First-principles data

compound & symmetry & theory & result \\
\hline
Ti$_{2}$AgAl$_{3}$ & P3m1, No. 156 & PET-OMat-S (machine-learned potential) & elastic modulus C$_{44}$ 29.44 GPa; ν (Hill average) 0.344; polycrystalline longitudinal sound velocity 5.382 km s⁻¹; S-wave velocity of the polycrystalline material 2.627 km s⁻¹; Debye temperature Θ$_{D}$ from the average sound velocity 341.8 K \\
IrCo$_{3}$Ni$_{2}$ & P3m1, No. 156 & PET-OMat-S (machine-learned potential) & elastic modulus C$_{44}$ 81.22 GPa; ν (Hill average) 0.281; polycrystalline longitudinal sound velocity 5.360 km s⁻¹; S-wave velocity of the polycrystalline material 2.958 km s⁻¹; Debye temperature Θ$_{D}$ from the average sound velocity 432.1 K \\
CoPt & P4/nmm, No. 129 & PET-OMat-S (machine-learned potential) & elastic modulus C$_{44}$ 106.4 GPa; ν (Hill average) 0.310; polycrystalline longitudinal sound velocity 4.568 km s⁻¹; S-wave velocity of the polycrystalline material 2.399 km s⁻¹; Debye temperature Θ$_{D}$ from the average sound velocity 336.4 K \\
Pt7Pd2 & P-31m & EAM (force field) & elastic modulus C$_{44}$ 57.26 GPa; ν (Hill average) 0.394; polycrystalline longitudinal sound velocity 4.333 km s⁻¹; S-wave velocity of the polycrystalline material 1.811 km s⁻¹; Debye temperature Θ$_{D}$ from the average sound velocity 247.8 K \\
MnFe$_{2}$Ni$_{3}$ & P4/mmm, No. 123 & PET-OMat-S (machine-learned potential) & elastic modulus C$_{44}$ 117.8 GPa; ν (Hill average) 0.287 \\
Fe$_{4}$Pt$_{3}$Ni$_{7}$ & P4/mmm, No. 123 & SevenNet-0 (machine-learned potential) & elastic modulus C$_{44}$ 80.24 GPa; ν (Hill average) 0.371 \\
La$_{2}$YSn & P4/mmm, No. 123 & PET-OMat-S (machine-learned potential) & elastic modulus C$_{44}$ 33.24 GPa; ν (Hill average) 0.271 \\
AgCu$_{7}$ & I4/mmm, No. 139 & EAM (force field) & elastic modulus C$_{44}$ 71.64 GPa; ν (Hill average) 0.353; polycrystalline longitudinal sound velocity 4.728 km s⁻¹; S-wave velocity of the polycrystalline material 2.253 km s⁻¹; Debye temperature Θ$_{D}$ from the average sound velocity 324.7 K \\
Y$_{2}$ScN$_{3}$ & P-3m1, No. 164 & PET-MAD-S 1.6 (machine-learned potential) & elastic modulus C$_{44}$ 130.2 GPa; ν (Hill average) 0.181; polycrystalline longitudinal sound velocity 7.769 km s⁻¹; S-wave velocity of the polycrystalline material 4.851 km s⁻¹; Debye temperature Θ$_{D}$ from the average sound velocity 666.7 K \\
MgCuP & P4/nmm, No. 129 & PET-OMat-S (machine-learned potential) & elastic modulus C$_{44}$ 53.82 GPa; ν (Hill average) 0.289 \\
FePd$_{2}$Au & P4/mmm, No. 123 & EAM (force field) & elastic modulus C$_{44}$ 70.62 GPa; ν (Hill average) 0.382; polycrystalline longitudinal sound velocity 4.179 km s⁻¹; S-wave velocity of the polycrystalline material 1.827 km s⁻¹; Debye temperature Θ$_{D}$ from the average sound velocity 251.8 K \\
Na3Ba3PBi2 & P-62m & MACE-MPA-0 (machine-learned potential) & elastic modulus C$_{44}$ 20.20 GPa; ν (Hill average) 0.268; polycrystalline longitudinal sound velocity 3.224 km s⁻¹; S-wave velocity of the polycrystalline material 1.817 km s⁻¹; Debye temperature Θ$_{D}$ from the average sound velocity 184.8 K \\
LiCuAg$_{2}$Cl$_{4}$ & I-42m, No. 121 & PET-OMAD-S (machine-learned potential) & elastic modulus C$_{44}$ 2.53 GPa; highest Γ-point phonon frequency of the simulation cell 326.9 cm-1; mixing energy relative to LiAg$_{3}$Cl$_{4}$ and LiCu$_{3}$Cl$_{4}$ in the I-42m structure 3.033 meV/atom; ν (Hill average) 0.459; polycrystalline longitudinal sound velocity 3.098 km s⁻¹; S-wave velocity of the polycrystalline material 0.849 km s⁻¹ \\
MnPd$_{3}$Al$_{4}$ & P4/mmm, No. 123 & MACE-MPA-0 (machine-learned potential) & elastic modulus C$_{44}$ 82.25 GPa; ν (Hill average) 0.353; polycrystalline longitudinal sound velocity 5.007 km s⁻¹; S-wave velocity of the polycrystalline material 2.387 km s⁻¹; Debye temperature Θ$_{D}$ from the average sound velocity 332.0 K \\
Pt$_{3}$PdNi$_{4}$ & P4mm, No. 99 & PET-OMat-S (machine-learned potential) & elastic modulus C$_{44}$ 107.4 GPa; ν (Hill average) 0.330 \\
palladium silicide (Pd$_{2}$Si) & P-62m, No. 189 & DFT-r2SCAN & elastic modulus C$_{44}$ 104.1 GPa \\
MgAg$_{3}$Ga$_{3}$ & R-3m, No. 166 & PET-OMAD-S (machine-learned potential) & elastic modulus C$_{44}$ 8.25 GPa; ν (Hill average) 0.408; polycrystalline longitudinal sound velocity 3.551 km s⁻¹; S-wave velocity of the polycrystalline material 1.400 km s⁻¹; Debye temperature Θ$_{D}$ from the average sound velocity 179.0 K \\
ordered Cd$_{0.25}$Zn$_{0.75}$S$_{0.5}$Te$_{0.5}$ & P3m1, No. 156 & PET-MAD-S 1.6 (machine-learned potential) & elastic modulus C$_{44}$ 20.73 GPa; ν (Hill average) 0.310; polycrystalline longitudinal sound velocity 4.119 km s⁻¹; S-wave velocity of the polycrystalline material 2.159 km s⁻¹; Debye temperature Θ$_{D}$ from the average sound velocity 244.5 K \\
LaY$_{4}$Al$_{5}$ & P4/mmm, No. 123 & PET-OMat-S (machine-learned potential) & elastic modulus C$_{44}$ 62.48 GPa; ν (Hill average) 0.277; polycrystalline longitudinal sound velocity 4.888 km s⁻¹; S-wave velocity of the polycrystalline material 2.714 km s⁻¹; Debye temperature Θ$_{D}$ from the average sound velocity 311.5 K \\
Po$_{2}$Bi$_{2}$S & R-3m, No. 166 & PET-MAD-S 1.6+D3(BJ) (machine-learned potential) & elastic modulus C$_{44}$ 26.89 GPa; ν (Hill average) 0.283 \\
ordered Na$_{0.5}$Li$_{0.5}$NbSe$_{2}$ & P-3m1, No. 164 & PET-MAD-S 1.6 (machine-learned potential) & elastic modulus C$_{44}$ 41.70 GPa; ν (Hill average) 0.234; polycrystalline longitudinal sound velocity 4.716 km s⁻¹; S-wave velocity of the polycrystalline material 2.781 km s⁻¹; Debye temperature Θ$_{D}$ from the average sound velocity 341.9 K \\
Sc$_{2}$MoGa$_{5}$ & I4mm, No. 107 & PET-OMAD-S (machine-learned potential) & elastic modulus C$_{44}$ 40.20 GPa; ν (Hill average) 0.321; polycrystalline longitudinal sound velocity 4.907 km s⁻¹; S-wave velocity of the polycrystalline material 2.522 km s⁻¹; Debye temperature Θ$_{D}$ from the average sound velocity 332.1 K \\
CdGa$_{2}$GeN$_{4}$ & I-42m, No. 121 & DFT-r2SCAN & elastic modulus C$_{44}$ 131.2 GPa; ν (Hill average) 0.283; polycrystalline longitudinal sound velocity 6.837 km s⁻¹; S-wave velocity of the polycrystalline material 3.760 km s⁻¹; Debye temperature Θ$_{D}$ from the average sound velocity 541.0 K \\
Co$_{2}$NiAl$_{3}$ & P3m1, No. 156 & PET-OMat-S (machine-learned potential) & elastic modulus C$_{44}$ 42.23 GPa; ν (Hill average) 0.321; polycrystalline longitudinal sound velocity 5.865 km s⁻¹; S-wave velocity of the polycrystalline material 3.012 km s⁻¹; Debye temperature Θ$_{D}$ from the average sound velocity 430.2 K \\